DFT results

| crystal | symmetry | system | method | remark | result |
|---|---|---|---|---|---|
| Pb₂Hf₃C₂ | P3̄m1, #164 | (0001) surface plane | r2SCAN | - | E_ad (intact H₂O, r2SCAN) -0.09 eV |
| SrLa2Ga2ZrN6 | Cc | - | r2SCAN+rVV10 | - | magnetic moment 0.00 Bohr magnetons per atom |
| LaNaSb₂O₇ | Imma, #74 | - | r2SCAN | - | mass density 5.98 g/cc; ΔE vs. competing phases 36 meV atom⁻¹; crystal binding energy relative to isolated atoms 4.91 eV atom⁻¹ |
| Al₆ZnSiP₈ | P3m1, #156 | - | r2SCAN | - | modulus of rigidity 50 GPa; Young modulus 127 GPa |
| Ta₆Hf₂YN₁₀ | Pm, #6 | - | PBEsol | - | modulus of rigidity 159 GPa; Young modulus 397 GPa |
| Ni9Pd2B10 | C2/m | - | r2SCAN | - | cell volume per atom 8.5 A^3/atom |
| gadolinium monoxide | R3̄m, #166 | (101̄1) surface plane | r2SCAN+rVV10 | may be polar | specific surface energy 1.15 J/m^2 |
| ReAuO₄ | Cmcm, #63 | - | HSE06 | - | theoretical bandgap 3.14 eV |
| MgHg2CdS4 | I-42m | - | DD-RSH-CAM with spin-orbit coupling | - | theoretical bandgap 2.17 eV |
| LiGe₁₀MoTe₈Se₄ | Cm, #8 | - | r2SCAN+rVV10 | - | modulus of rigidity 25 GPa; Young modulus 62 GPa |
| GaCu₃Ni₉V₃ | P2₁/m, #11 | - | r2SCAN | - | modulus of rigidity 87 GPa; Young modulus 230 GPa |
| SnMgNa₂Si₄O₁₂ | C2, #5 | (1 1 1̄) surface plane | r2SCAN | may be polar | specific surface energy 1.21 J/m^2 |
| PdTi₃Sb₇ | Pnma, #62 | - | r2SCAN | - | incompressibility 94 GPa |
| Be₃Ru | P6₃/mmc, #194 | - | r2SCAN | - | mass density 5.75 g/cc; crystal binding energy relative to isolated atoms 4.75 eV atom⁻¹; N(E_F) 0.268 per eV per atom |
| Ac2InAlO6 | R-3 | - | HSE06 | - | theoretical bandgap 5.40 eV |
| Ti₄Mg₃GeO₁₂ | R3̄, #148 | - | r2SCAN | - | magnetic moment 0.00 Bohr magnetons per atom |
| Nb₄Ta₃N₈ | P6̄m2, #187 | - | r2SCAN | - | modulus of rigidity 209 GPa; Young modulus 519 GPa |
| AlMn₉ | P4/nmm, #129 | - | r2SCAN | - | Young modulus 129 GPa |
| Sr2(AsO4)Cl | Cmce | - | r2SCAN | - | modulus of rigidity 33 GPa; Young modulus 83 GPa |
| TaSn2 | Fddd | (001) surface | r2SCAN | - | specific surface energy 1.13 J/m^2 |
| LiSc₂S₄H | Pm, #6 | - | r2SCAN | - | magnetic moment 0.00 Bohr magnetons per atom |
| Al₂Mg₁₅LiTe₁₈ | P1̄, #2 | anion: Te | r2SCAN | - | reaction energy for hydrolysis to H₂Te -1.31 eV per H₂O |
| Sc₅O₇ | C2/m, #12 | - | r2SCAN+rVV10 | - | incompressibility 198 GPa |
| Ti₄Sb₃O₂ | P4/mmm, #123 | - | r2SCAN | - | formation energy from the elements -1.42 eV atom⁻¹ |